FrGeCl3 (R3m)
functional: r2SCAN+rVV10
Fr-projected mean phonon frequency: 35 cm⁻¹
Ge-projected mean phonon frequency: 143 cm⁻¹
Cl-projected mean phonon frequency: 130 cm⁻¹

double perovskite AuAgCs₂Cl₆ (I4/mmm, no. 139)
functional: r2SCAN+rVV10
highest lattice vibrational frequency: 328 cm⁻¹
highest long-wavelength LO phonon frequency ω_LO: 328 cm⁻¹
⟨ω_ph⟩: 124 cm⁻¹
Debye characteristic temperature from the first moment of the phonon spectrum: 238 K
largest phonon band gap: 69 cm⁻¹
zero-point energy: 23.1 meV atom⁻¹

LiCoPO4 (C2/c), at 300 K
functional: r2SCAN+U
lattice thermal conductivity (κ_l) along [100]: 7.2 W/m-K
κ_L,b: 7.3 W/m-K
c-axis lattice thermal conductivity: 7.4 W/m-K

CaAl2Te4 (P4/nbm)
functional: r2SCAN + spin-orbit coupling
intrinsic carrier density at 900 K: 3.6e+15 cm⁻³